Computed values

crystal, system, functional, remark, Arrhenius parameter E_a for the rate constant from the adsorbed state at 250 °C [eV], log10 of the prefactor of the reaction from the adsorbed state in s⁻¹ at 250 °C, log10(k/s⁻¹) from the adsorbed state at 250 °C
OH-terminated amorphous HfO2 (6.7 OH nm⁻²), "reaction [C2H5O]* + Hf(NEtMe)4 → NEtMe* + [C2H5O]Hf(NEtMe)3 (Hf(NEtMe)4 = tetrakis(ethylmethylamido)hafnium) at a full inhibitor layer of ethanol (bound by EtOH + OH* → C2H5O* + H2O; 5.9 per nm²), less one molecule per cell,, 1.19 nm² cell, gas at 10 Pa", transition-state theory on r2SCAN+rVV10, "not checked against measurements; crowded by its periodic images; from a constrained structure, not a true saddle; one patch of a glass that a learned potential made; with estimated vibrations", 2.03, 12.0, -7.6